DFT results

Al1 H1 O3 Sr2 in I4mm, tetragonal, -3% biaxial strain in the (110) plane; r2SCAN+rVV10; cell volume per atom: 12.2 Å3/atom
Mg2HgZnTeS3 in Cm; GGA-PBEsol; cell volume per atom: 24.4 Å3/atom
C1 Si3 in P6$_3$mc, hexagonal; GGA-PBEsol; cell volume per atom: 14.5 Å3/atom
Hf1 O9 Sr3 Ti2 in P-3m1, trigonal; r2SCAN+D3(BJ)-ATM; cell volume per atom: 12.5 Å3/atom
Ni1 P4 Rh3 Ru4 in P-43m, cubic; BEEF-vdW; cell volume per atom: 14.1 Å3/atom
WSi2C3 in P3m1; PET-OMat-S (machine-learned potential); cell volume per atom: 11.3 Å3/atom
Al1 Ga1 Hg1 Se4 in I-4, tetragonal; PET-OMAD-S+D3(BJ) (machine-learned potential); cell volume per atom: 24.1 Å3/atom
In1 Si1 in Cmcm, orthorhombic; GGA-PBEsol; cell volume per atom: 21.0 Å3/atom